{"formula": "La3ZnAl3Ge2", "sg": "P-62m", "xc": "DFT (r2SCAN)", "worst-axis resistivity scaling figure of merit ρ_0 × λ [×10⁻¹⁶ Ω m²]": 53.8}
{"formula": "TiZnGaAl", "sg": "Pmmm", "xc": "DFT (r2SCAN)", "worst-axis resistivity scaling figure of merit ρ_0 × λ [×10⁻¹⁶ Ω m²]": 14.9}
{"formula": "TiVMoRh", "sg": "P4mm", "xc": "DFT (r2SCAN)", "worst-axis resistivity scaling figure of merit ρ_0 × λ [×10⁻¹⁶ Ω m²]": 29.0}
{"formula": "LaPdHg", "sg": "P-62m", "xc": "DFT (r2SCAN)", "worst-axis resistivity scaling figure of merit ρ_0 × λ [×10⁻¹⁶ Ω m²]": 23.7}
{"formula": "La2Ni4Al5", "sg": "Fmmm", "xc": "DFT (r2SCAN)", "worst-axis resistivity scaling figure of merit ρ_0 × λ [×10⁻¹⁶ Ω m²]": 23.8}
{"formula": "V3Fe4", "sg": "R-3", "xc": "DFT (r2SCAN)", "worst-axis resistivity scaling figure of merit ρ_0 × λ [×10⁻¹⁶ Ω m²]": 14.0, "spin polarization of the current [%]": 0.0}
{"formula": "Au2ZnAl2", "sg": "Pmmn", "xc": "DFT (r2SCAN)", "worst-axis resistivity scaling figure of merit ρ_0 × λ [×10⁻¹⁶ Ω m²]": 17.8}
{"formula": "Ba2Ag3ZnIn4", "sg": "P-4m2", "xc": "DFT (r2SCAN)", "worst-axis resistivity scaling figure of merit ρ_0 × λ [×10⁻¹⁶ Ω m²]": 37.6}
{"formula": "SrYPt2As2", "sg": "P6_3/mmc", "xc": "DFT (r2SCAN)", "worst-axis resistivity scaling figure of merit ρ_0 × λ [×10⁻¹⁶ Ω m²]": 70.6}
{"formula": "MgZr3Ni8", "sg": "R3m", "xc": "DFT (r2SCAN)", "worst-axis resistivity scaling figure of merit ρ_0 × λ [×10⁻¹⁶ Ω m²]": 31.2}
{"formula": "Zr5TiPd4", "sg": "P4/mmm", "xc": "DFT (r2SCAN)", "worst-axis resistivity scaling figure of merit ρ_0 × λ [×10⁻¹⁶ Ω m²]": 31.7, "spin polarization of the current [%]": -1}
{"formula": "CrMnGaN", "sg": "P-3m1", "xc": "DFT (r2SCAN)", "worst-axis resistivity scaling figure of merit ρ_0 × λ [×10⁻¹⁶ Ω m²]": 36.2}
{"formula": "Zr2WZn", "sg": "P4/mmm", "xc": "DFT (r2SCAN)", "worst-axis resistivity scaling figure of merit ρ_0 × λ [×10⁻¹⁶ Ω m²]": 15.5}
{"formula": "Ca2Ag5Al5", "sg": "Amm2", "xc": "DFT (r2SCAN)", "worst-axis resistivity scaling figure of merit ρ_0 × λ [×10⁻¹⁶ Ω m²]": 28.0}
{"formula": "TiPd8Sb2", "sg": "C2/m", "xc": "DFT (r2SCAN)", "worst-axis resistivity scaling figure of merit ρ_0 × λ [×10⁻¹⁶ Ω m²]": 33.7}
{"formula": "La2CoZnSb", "sg": "P4/mmm", "xc": "r2SCAN+rVV10", "worst-axis resistivity scaling figure of merit ρ_0 × λ [×10⁻¹⁶ Ω m²]": 36.9}
{"formula": "Tb2CdGe2", "sg": "P4/mbm", "xc": "DFT (r2SCAN)", "worst-axis resistivity scaling figure of merit ρ_0 × λ [×10⁻¹⁶ Ω m²]": 40.8}
{"formula": "Y3AsP2", "sg": "I4/mmm", "xc": "DFT (r2SCAN)", "worst-axis resistivity scaling figure of merit ρ_0 × λ [×10⁻¹⁶ Ω m²]": 112}
{"formula": "RhPd2Al2", "sg": "Cmmm", "xc": "DFT (r2SCAN)", "worst-axis resistivity scaling figure of merit ρ_0 × λ [×10⁻¹⁶ Ω m²]": 22.2}
{"formula": "Lu2NS", "sg": "P6_3/mmc", "xc": "DFT (r2SCAN)", "worst-axis resistivity scaling figure of merit ρ_0 × λ [×10⁻¹⁶ Ω m²]": 59.1}
{"formula": "Li2Lu3Ge3", "sg": "Cmcm", "xc": "DFT (r2SCAN)", "worst-axis resistivity scaling figure of merit ρ_0 × λ [×10⁻¹⁶ Ω m²]": 92.4, "spin polarization of the current [%]": 31}
{"formula": "Y3Rh7P2", "sg": "Cmmm", "xc": "DFT (r2SCAN)", "worst-axis resistivity scaling figure of merit ρ_0 × λ [×10⁻¹⁶ Ω m²]": 26.5}
{"formula": "MgPt2", "sg": "I41/amd", "xc": "DFT (r2SCAN)", "worst-axis resistivity scaling figure of merit ρ_0 × λ [×10⁻¹⁶ Ω m²]": 22.1}
{"formula": "Ba2Au5Zn5", "sg": "Pmmm", "xc": "DFT (r2SCAN)", "worst-axis resistivity scaling figure of merit ρ_0 × λ [×10⁻¹⁶ Ω m²]": 24.7}